First-principles data

* orthorhombic AlNiO4Sc (Imma, no. 74), neutral vacancy on the oxygen sublattice (2-fold site), pure-element reservoirs, 28-atom supercell: N12 (remark: not the ground state; doubtful: it includes the strain energy of another functional's geometry) E_f 4.9 eV
* tetragonal Au2BaGaGe (P4/nmm, no. 129), (100) surface plane, slab thickness = 6.9 Å: PBEsol workfunction 3.5 eV
* beta-LiPb (Pm-3m, no. 221): PBEsol lattice parameter along the a axis 3.513 Å [measured: a = 3.52 Å (CsCl type)]
* tetragonal Au2CaMg (P4/mmm, no. 123), (110) surface plane, slab thickness = 9.7 Å: HSE06 (remark: doubtful) electronic DOS in a window of about ±0.2 eV centered on the Fermi energy 0.298 states/eV per atom